Computed values

Compound, Symmetry, Case, Method, Remark, Result
triclinic Cr2VNb2N5, P1, P1 order, r²SCAN, doubtful, D_calc 6.968 g/cm^3; mean nearest-neighbour distance 2.059 angstrom; cell parameter a 5.223 angstrom; cell length b 6.041 angstrom; lattice constant c 6.824 angstrom
triclinic C10H10O4Se2, P-1, -, HSE06+D3, -, D_calc 2.137 g/cm^3; mean nearest-neighbour distance 1.183 angstrom; cell parameter a 5.532 angstrom; cell length b 6.819 angstrom; lattice constant c 7.854 angstrom; average distance from the Se site to its 2 nearest neighbors 1.921 angstrom
tetragonal Hf6ZrTiO2, P4/mmm, -, r²SCAN, -, D_calc 11.55 g/cm^3; mean nearest-neighbour distance 2.413 angstrom; cell parameter a 4.465 angstrom; lattice constant c 8.955 angstrom; average distance from the O site to its 6 nearest neighbors 2.235 angstrom
tetragonal PbIn2Te4, I422, -, HSE06, -, D_calc 6.474 g/cm^3; mean nearest-neighbour distance 2.910 angstrom; cell parameter a 8.271 angstrom; lattice constant c 7.104 angstrom; average distance from the Pb site to its 8 nearest neighbors 3.501 angstrom
tetragonal Lu2MnIr4As3, P-4m2, -, PBEsol, not the ground state, D_calc 13.84 g/cm^3; mean nearest-neighbour distance 2.533 angstrom; cell parameter a 4.043 angstrom; lattice constant c 10.26 angstrom; average distance from the Lu site to its 16 nearest neighbors 3.178 angstrom
monoclinic GaTeS, P2_1/c, -, r²SCAN, -, D_calc 5.125 g/cm^3; mean nearest-neighbour distance 2.431 angstrom; cell parameter a 6.769 angstrom; cell length b 5.706 angstrom; angle between the a and c axes of the conventional cell 91.28 °; average distance from the Ga site to its 5 nearest neighbors 2.602 angstrom
rhombohedral TiB3, R-3m, -, r²SCAN, -, D_calc 3.917 g/cm^3; mean nearest-neighbour distance 1.855 angstrom; cell parameter a 2.984 angstrom; lattice constant c 26.48 angstrom; average distance from the Ti site to its 10 nearest neighbors 2.352 angstrom
rhombohedral Rb3KIn4As4H4, R3m, -, HSE06, -, D_calc 4.166 g/cm^3; mean nearest-neighbour distance 2.280 angstrom; cell parameter a 8.635 angstrom; lattice constant c 19.60 angstrom; average distance from the As site to its 3 nearest neighbors 2.660 angstrom
rhombohedral SnSc2Te4, R3m, -, rev-vdW-DF2, -, D_calc 5.602 g/cm^3; mean nearest-neighbour distance 2.900 angstrom; cell parameter a 4.136 angstrom; lattice constant c 43.16 angstrom; shortest interatomic distance involving Sn 2.930 angstrom
trigonal In2SiSTe2, P3m1, -, r²SCAN, -, D_calc 5.606 g/cm^3; mean nearest-neighbour distance 2.845 angstrom; cell parameter a 4.086 angstrom; average distance from the Si site to its 6 nearest neighbors 2.854 angstrom
trigonal Cr4Zn2CP, P-3m1, -, PBEsol, -, D_calc 6.907 g/cm^3; mean nearest-neighbour distance 2.253 angstrom; cell parameter a 2.744 angstrom; lattice constant c 14.08 angstrom; average distance from the P site to its 6 nearest neighbors 2.348 angstrom
Ti7Sb, I4/mmm, -, r²SCAN, -, D_calc 5.362 g/cm^3; mean nearest-neighbour distance 2.856 angstrom; cell parameter a 4.039 angstrom; lattice constant c 17.35 angstrom; average distance from the Sb site to its 12 nearest neighbors 2.971 angstrom
TiVMn2S8, P-1, P-1 order with 33% unlike pairs, r2SCAN+rVV10, -, D_calc 3.504 g/cm^3; mean nearest-neighbour distance 2.347 angstrom; cell parameter a 6.593 angstrom; cell length b 6.637 angstrom; lattice constant c 10.60 angstrom
Cu2AlF5, Immm, -, PBEsol, -, D_calc 4.759 g/cm^3; mean nearest-neighbour distance 1.907 angstrom; cell parameter a 3.575 angstrom; cell length b 5.184 angstrom; lattice constant c 9.379 angstrom; average distance from the Cu site to its 6 nearest neighbors 2.305 angstrom
tetragonal Cs2NaVClF5, I4mm, spins alternating (101) planes, PBEsol, -, D_calc 4.160 g/cm^3; mean nearest-neighbour distance 2.264 angstrom
rhombohedral Cu2CrI6, R3, -, rev-vdW-DF2, -, D_calc 5.481 g/cm^3; mean nearest-neighbour distance 2.537 angstrom; cell parameter a 6.984 angstrom; lattice constant c 20.24 angstrom; average distance from the I site to its 2 nearest neighbors 2.622 angstrom